DFT results

MACE-MPA-0 (machine-learned potential) predicts that calcium titanium niobium oxide (Ca₂TiNbO₆) (P4/mmm) has a formation enthalpy of -3.02 eV atom⁻¹.

r2SCAN+rVV10 predicts that hafnium zirconium nitride (HfZr₇N₈) (C2/m) (remark: doubtful: it includes the strain energy of another functional's geometry) has a formation enthalpy of -2.07 eV atom⁻¹.

As measured, WTe2 (Pmn21) has a formation enthalpy of -38 kJ/mol (single crystal, 298.15 K, fluorine combustion calorimetry). MACE-MPA-0 (machine-learned potential) predicts that Td-WTe₂ (remark: doubtful: it includes the strain energy of another functional's geometry) has a formation enthalpy of -0.11 eV atom⁻¹.

LAK gives lanthanum tantalum oxide (LaTaO₄) (P2/c) (remark: doubtful: it includes the strain energy of another functional's geometry) a formation enthalpy of -3.64 eV atom⁻¹.

PET-OMAD-S (machine-learned potential) predicts that tantalum tungsten molybdenum carbide (TaW₂Mo₂C₅) (P3m1) has a formation enthalpy of -0.26 eV atom⁻¹.

PBEsol gives MnCs₂H₅F (I4mm) a formation enthalpy of -0.60 eV atom⁻¹.

When GaCuSe2 (I-42d) is measured, the formation enthalpy is -316.6 kJ/mol. PBE gives chalcopyrite GaCuSe₂ (remark: doubtful: it includes the strain energy of another functional's geometry) a formation enthalpy of -0.47 eV atom⁻¹.

MACE-MPA-0 (machine-learned potential) gives SnZrGeSiO₈ (Imm2) a formation enthalpy of -2.34 eV atom⁻¹.

PBEsol gives VTaNbC3 (Imm2) a formation enthalpy of -0.57 eV atom⁻¹.

revPBE gives silver bismuth iodide (AgBiI₄) (Imma) (remark: doubtful: it includes the strain energy of another functional's geometry) a formation enthalpy of -0.41 eV atom⁻¹.

WC predicts that Ru₂PAs (Pmn2₁) (remark: doubtful: it includes the strain energy of another functional's geometry) has a formation enthalpy of -0.37 eV atom⁻¹.

When ZnTe (F-43m) is measured, the formation enthalpy is -28.1 kcal/mol, or -0.609 eV/atom (298 K). PBE predicts that zinc telluride (ZnTe) (F4̄3m) has a formation enthalpy of -0.49 eV atom⁻¹.

PBE gives platinum nickel silicide (PtNiSi₂) (P4mm) a formation enthalpy of -0.45 eV atom⁻¹.

PBE gives InGaAl2O6 (Cm) a formation enthalpy of -2.31 eV atom⁻¹.

r2SCAN+rVV10 gives SnGeS₂Se₂ (Pm) (remark: doubtful: it includes the strain energy of another functional's geometry) a formation enthalpy of -0.35 eV atom⁻¹.

r2SCAN+D3(BJ) predicts that ZnCdCl₂Br₂ (Cm) has a formation enthalpy of -1.27 eV atom⁻¹.